Simulation summary

According to PBE0-D3(BJ), the gas-phase reaction WF5(SMe) → WF5 + SMe (remark: not checked against measurements) has an enthalpy of bond dissociation at 298 K of 228.3 kJ mol⁻¹ and a ΔrS(298 K, 1 bar) of 185 J/(mol K).
At the rev-vdW-DF2 level, the conversion of adsorbed MoO₂Br₂ and adsorbed silicon into adsorbed MoO₂Br and adsorbed SiBr on Mo(110) (remark: this method puts whole depositions too far uphill) shows a ΔE_rxn (species adsorbed separately) of 0.83 eV.